{"formula": "tetragonal Ca₃Ag₂Zn", "sg": "P4/mmm", "case": "(110) surface plane, 10.2 Å film", "xc": "GGA-PBEsol", "vacuum work function [eV]": 2.94}
{"formula": "rhombohedral Hf₂InN", "sg": "R3m", "case": "(112̄0) surface plane, 9.6 Å film", "xc": "r2SCAN+SOC", "remark": "doubtful: it includes the strain energy of another functional's geometry", "surface formation energy [J m⁻²]": 1.81}
{"formula": "tetragonal La₂NiAl₄Ge₂", "sg": "I4/mmm", "xc": "DFT-LDA", "density of states N(E) averaged over approximately EF ± 0.2 eV [states/eV per atom]": 0.479}
{"formula": "monoclinic GeSi₂", "sg": "P2₁/m", "case": "(100) surface plane, 11.0 Å film, hydrogen-capped", "xc": "rev-vdW-DF2", "E_vac − E_CBM [eV]": 3.84}
{"formula": "trigonal Na₃Bi", "sg": "P3̄c1", "case": "(101̄0) surface plane, 13.5 Å film", "xc": "vdW-DF2", "remark": "doubtful: it includes the strain energy of another functional's geometry", "surface formation energy [J m⁻²]": 0.36}
{"formula": "Fe7GaAl4", "sg": "P-3m1", "case": "Zn substituting for Al (next to 1 Al, 10 Fe and 3 Ga), 1 in 12", "xc": "r2SCAN meta-GGA", "density of states N(E) averaged over approximately EF ± 0.4 eV [states/eV per atom]": 0.531, "spin polarisation near the Fermi level [%]": -38.34, "total spin moment per cell [Bohr magnetons]": 50.75, "max. atomic spin moment ms [Bohr magnetons]": 2.699}
{"formula": "ThSi2-type YSi₂", "case": "Mg_Si, 1 in 20", "xc": "rev-vdW-DF2", "density of states N(E) averaged over approximately EF ± 0.4 eV [states/eV per atom]": 0.417}
{"formula": "trigonal CsCaSbBr₆", "sg": "P312", "case": "(112̄0) surface plane, 14.7 Å film", "xc": "SCAN+rVV10", "valence band maximum below the vacuum level [eV]": 6.71}
{"formula": "tetragonal Ga₂S₂Te", "sg": "I4₁md", "case": "Rh_Ga, 1 in 16", "xc": "HSE06 hybrid DFT", "calculated largest eigenvalue gap in the neighborhood of the Fermi level [eV]": 1.766, "calculated E_LUMO − E_HOMO [eV]": 1.766}
{"formula": "trigonal Ta₂Sn₂S₇Se", "sg": "P3m1", "case": "As_S (site 1 of 7), 1 in 28", "xc": "optPBE-vdW", "substitution energy [eV]": 1.80}
{"formula": "monoclinic GeO₂", "case": "(001) surface plane, 4.4 Å film", "xc": "GGA-PBEsol", "calculated E_gap [eV]": 1.67, "expt.": "bulk GeO2 (rutile, P42/mnm): band gap = 4.6 eV"}
{"formula": "La2PdNiCu", "sg": "P21/m", "case": "(001) surface, 14.0 Å film", "xc": "HSE06 hybrid DFT", "remark": "doubtful: it includes the strain energy of another functional's geometry", "surface formation energy [J m⁻²]": 0.99}
{"formula": "NiAs-type AlP", "case": "(112̄0) surface plane, 10.7 Å film", "xc": "DFT-LDA", "remark": "doubtful", "vacuum work function [eV]": 5.64}
{"formula": "LiCaCoH₆", "case": "(110) thin film, about 9 Å thick, with F for the outermost H", "xc": "HSE06 hybrid DFT", "calculated E_gap [eV]": 4.00}
{"formula": "orthorhombic Rh₂Sb", "sg": "Pnma", "xc": "GGA-PBEsol", "E_form [eV atom⁻¹]": -0.35}
{"formula": "tetragonal Na₂AgPO₄", "sg": "I4̄2m", "xc": "DFT-LDA", "calculated largest eigenvalue gap in the neighborhood of the Fermi level [eV]": 1.565, "calculated E_LUMO − E_HOMO [eV]": 1.565}
{"formula": "GaNbO4", "sg": "Pnc2", "case": "(010) surface, 9.3 Å film", "xc": "HSE06 hybrid DFT", "calculated minimum direct band gap [eV]": 4.867}
{"formula": "rhombohedral Pt₂NiAg", "sg": "R3̄m", "xc": "r2SCAN meta-GGA", "net spin moment [Bohr magnetons per atom]": 0.38}
{"formula": "monoclinic Au₂Ag₈In", "sg": "C2/m", "case": "(001) surface plane, 6.2 Å film", "xc": "PET-OMat-S (machine-learned potential)", "surface formation energy [J m⁻²]": 0.95}
{"formula": "hexagonal TaNbN₂", "sg": "P6̄m2", "case": "(112̄0) surface plane, 4.4 Å film", "xc": "r2SCAN meta-GGA", "mean NN distance [Å]": 2.100, "geometric slab thickness excluding atomic radii [Å]": 2.795, "minimum atomic pair distance r_min [Å]": 2.037}
{"formula": "NiAs-type TiS", "case": "Gd_Ti, 1 in 18", "xc": "GGA-PBEsol", "cell parameter a [Å]": 3.241, "c-axis lattice parameter [Å]": 6.452, "average bond length at the dopant site (6 nearest neighbors) [Å]": 2.591, "relative change in volume per atom [%]": 2.864}
{"formula": "Pd₈Al", "case": "(001) thin film, about 8 Å thick", "xc": "GGA-PBEsol", "density of states N(E) averaged over approximately EF ± 0.2 eV [states/eV per atom]": 1.183}
{"formula": "tetragonal Sc₃Ir₂Cu", "sg": "P4/mmm", "xc": "r2SCAN meta-GGA", "mean atomic volume [Å3/atom]": 16.7}
{"formula": "cubic RuSn", "sg": "Pm3̄m", "case": "(110) surface plane, 9.0 Å film", "xc": "GGA-PBEsol", "remark": "doubtful", "vacuum work function [eV]": 4.68}